Computed values

Calculations on Ag2 Ge1 S1 Se2 (Cmc2₁) with DFT (PBEsol) (remark: without LO-TO splitting) yield a top optical phonon of 324 cm-1.

With HSE03, we obtain for Cl1 Y1 (R3̄m) (remark: doubtful: a missing or small moment may come from starting with too little spin, or none) a lowest optical phonon at the zone centre (negative if imaginary) of -96.93 cm⁻¹.

With PET-OMat-S (machine-learned potential), we obtain for ordered ZnS₀.₄Se₀.₆ (I4̄m2) a mean lattice thermal conductivity at 300 K of 12.71 W/(m K), a lattice thermal conductivity across the c axis at 300 K of 14.18 W/(m K) and a mean lattice thermal conductivity at 300 K with a single isotope of each element of 13.19 W/(m K).

With DFT (PBEsol), we obtain for Ag1 Au2 Sn1 (Pm) a Poisson's ratio (Hill average) of 0.445, a longitudinal speed of sound in a polycrystal of 2.966 km/s, a transverse speed of sound in a polycrystal of 0.938 km/s and an elastic Debye temperature of 118.9 K.

When LaIrGe (tI12 (LaPtSi), I41md) is measured, the band gap is 0 eV (a metal, no gap). With hybrid DFT (HSE06), we obtain for LaIrGe (P4/nmm) (remark: doubtful) a calculated band gap of 0.3 eV.

Calculations on Li2HfBr6 (P-31m) with rVV10 yield a hole mass (harmonic mean over directions) of 0.828 m_e, a shear modulus (Hill average) of 9.91 GPa, a Young's modulus (Hill average) of 25.16 GPa, an elastic constant C11 of 43.77 GPa and an elastic constant C12 of 13.60 GPa.

Calculations on Cs2 Mg1 Pb1 S1 Se3 (Cm) with SevenNet-l3i5 (machine-learned potential) yield a highest zone-centre vibration of the computed cell of 290.8 cm⁻¹ and an energy of mixing from Cs2MgPbSe4 and Cs2MgPbS4 in the I-42m structure of 1.143 meV/atom.

With PET-MAD-S 1.6 (machine-learned potential), we obtain for Cd3Zn2Sn (P4/mmm) an energy of formation of 0.1 eV/atom.